DFT results

Compound	Case	Method	Remark	Energy of the transition state with respect to the neutral site plus free NH$_3$ [eV]
O vacancy near the interface of m-HfO$_2$(001) on a-SiO$_2$	2.2 Å into the amorphous SiO2 from interface 1, total charge 0, reaction: among the atoms of Si-Si + NH3, a step that breaks Si-Si and N-H and forms Hf-O, Hf-N, Hf-O, Si-O and Si-H	HSE06	one path at one site in one model; a more direct path may be much lower; not checked against measurements	0.68